First-principles data

Crystal, Symmetry, Case, Method, QTAIM charge of the Na atom with the defect in the -1 charge state [e]
ZnMgSe₂, #115, "Na on the Zn site, atomically ordered alloy", r²SCAN+rVV10, 0.82